We ran BEEF-vdW on CrMn$_{2}$I$_{6}$ (C2/m) (+1% biaxial strain in the (001) plane, other dimensions held) and found that its magnetic moment is 1.6 μB/atom.

We ran TM on Nb$_{2}$Co$_{8}$NiGa (P3m1) and found that its magnetic moment is 0.6 μB/atom.

When Ru$_{3}$PtNi$_{2}$ (P3m1) is calculated with LDA, the magnetic moment is 0.2 μB/atom.

We ran PBEsol on MoFe$_{4}$Au (F$\bar{4}$3m) (+2% biaxial strain in the (001) plane) (remark: doubtful) and found that its magnetic moment is 1.1 μB/atom.

When AmNTe (P4/nmm) is calculated with HSE06+D3(BJ), the magnetic moment is 1.4 μB/atom.

We ran r²SCAN on Cs$_{2}$RbMnO$_{4}$ (Imm2) (spins up-up-down) and found that its magnetic moment is 0.1 μB/atom.

We ran LDA on CsVI$_{6}$ (F$\bar{4}$3m) and found that its magnetic moment is 0.1 μB/atom.

We ran r²SCAN on Ir$_{2}$Co$_{5}$ (R$\bar{3}$m) (+2.25% biaxial strain in the (0001) plane) and found that its magnetic moment is 1.5 μB/atom.